We ran PET-OMat-S (machine-learned potential) on Co2Ti3Si3 [Cmcm] and found that its V/N is 13.6 Å³/atom. We ran hybrid DFT (HSE06) on MnCo2InN [P4/mmm] and found that its theoretical bandgap energy is 0.00 eV. When B8P6SbAs [Amm2] is calculated with DD-RSH-CAM, the theoretical lowest direct band-gap energy E_dir is 1.800 eV. When CoHgC4N4Se4 [I-4] is calculated with DFT (r2SCAN), the theoretical bandgap energy is 1.72 eV. We ran DFT (r2SCAN) on CsSrBi [P4/nmm] and found that its mh* (harmonic average over directions) is 1.062 mₑ and its median photon energy of the optical transitions is 3.421 eV. We ran DFT (PBEsol) on TiScPbBaO6 [F-43m] and found that its formation enthalpy is -2.65 eV per atom. When Ni2Mn [C2/m] is calculated with PBEsol+DMFT, the long-time d-shell moment in the paramagnet (maximum over sites) is 3.284 μ_B and the largest unscreened (instantaneous) d-shell local moment is 3.504 μ_B. When AlGa2As3 [Cmc21] (Cmc21 order with 56% unlike pairs) is calculated with MACE-MPA-0 (machine-learned potential), the energy measured from that of the Cmc21 ordering with an unlike-pair fraction of 33% is -0.539 meV atom⁻¹. We ran DFT (PBEsol) on TlLi3 [Fm-3m] and found that its K0 is 26 GPa. When Zr2VSSe5 [Cm] is calculated with rev-vdW-DF2, the V/N is 22.8 Å³/atom. When Pt2Co2Ir [P4/n] is calculated with MACE-MPA-0 (machine-learned potential), the elastic stiffness coefficient c44 is 131.2 GPa, the Poisson's ratio (Voigt–Reuss–Hill average) is 0.311, the polycrystalline longitudinal sound velocity is 4.888 km s⁻¹, the aggregate shear-wave velocity VS is 2.558 km s⁻¹ and the Debye characteristic temperature from elastic data is 355.8 K. We ran PET-MAD-S 1.6 (machine-learned potential) on chalcopyrite CuBS2 (+3.38% shear strain between [110] and [001]) and found that its energy relative to the unstrained structure is 3.972 meV atom⁻¹ and its shear stress is 2.664 GPa. When SbP5 [Cm] is calculated with rev-vdW-DF2, the formation enthalpy is 0.08 eV per atom. We ran optB88-vdW on AgLaMgSi2 [I-4m2] and found that its mean density of states in a window of roughly ±0.2 eV centred on EF is 0.512 states/eV per atom. We ran DFT (r2SCAN) on HgSr2Ge [P4/mmm] (P4/mmm order with 67% unlike pairs) (remark: doubtful) and found that its energy difference ΔE with respect to the Fm-3m ordered configuration is 60.15 meV atom⁻¹. We ran MACE-MPA-0 (machine-learned potential) on MoCrNb4B4 [P4/m] (on the lattice of Nb4CrCuB4) and found that its elastic stiffness coefficient c44 is 211.0 GPa, its Poisson's ratio (Voigt–Reuss–Hill average) is 0.287, its polycrystalline longitudinal sound velocity is 8.648 km s⁻¹, its aggregate shear-wave velocity VS is 4.726 km s⁻¹ and its Debye characteristic temperature from elastic data is 695.4 K.